| Crystal | Space group | Case | Theory | Density of states within about 0.2 eV of the Fermi energy [states/eV per atom] | Strain energy E_s [meV/atom] | Uniaxial stress (tension positive) [GPa] |
|---|---|---|---|---|---|---|
| TiMo2Si2C5 | R3m, rhombohedral | uniaxial strain ε = +1.5% along [1-100] | DFT (PBE) | 0.425 | 1.937 | 3.628 |